Calculated properties

[r²SCAN] Al5C3N [P63mc], +1% uniaxial strain along [11-20]: a-axis length = 3.290 Å, cell parameter along the c axis = 21.66 Å, ρ = 3.006 g cm⁻³, average nearest-neighbor distance ⟨dNN⟩ = 1.923 Å, minimum first-shell distance around C = 1.888 Å, distance from carbon to the furthest atom in its first coordination sphere = 2.194 Å; vs observed: unstrained Al5C3N (E9_4 type, P63mc): a = 3.29, c = 21.64 Å; unstrained Al5C3N (P63mc): density 3.039 g/cm³ (X-ray density, X-ray diffraction)
[PBEsol] monoclinic Ca-In-Sn compound Ca2In3Sn [#8]: intrinsic resistivity at 300 K = 45.6 uOhm cm
[HSE06] cubic Ba2IrNiO6 (barium iridium nickel oxide) [#225], biaxially strained by +1% in the (001) plane (remark: doubtful: two programs disagree under PBEsol): minimum first-shell distance around O = 1.919 Å, distance from oxygen to the furthest atom in its first coordination sphere = 2.125 Å, out-of-plane strain ε⊥ for the (001) orientation = -0.912 %
[HSE06] BeZnGeTe4 [I-4]: formation energy per atom = -0.32 eV per atom
[PBEsol] tetragonal CdRb2F2I2 [#139]: average electron effective mass = 0.37 m_e
[SCAN] rhombohedral CdSnO3 (cadmium tin oxide) [#161] (remark: doubtful: it includes the strain energy of another functional's geometry): formation energy per atom = -1.67 eV per atom
[PET-OMat-S (machine-learned potential)] TaPtAl [F-43m]: arithmetic mean of the Voigt and Reuss shear moduli = 68.24 GPa, Hill-averaged Young's modulus = 179.9 GPa, C11 = 242.0 GPa, C12 = 126.1 GPa, C44 = 76.09 GPa, isotropic Poisson ratio (VRH) = 0.318
[LDA] monoclinic YAgSn2S4 (yttrium silver tin sulfide) [#10], +2% axial strain in the [001] direction: atomic volume = 21.7 Å3/atom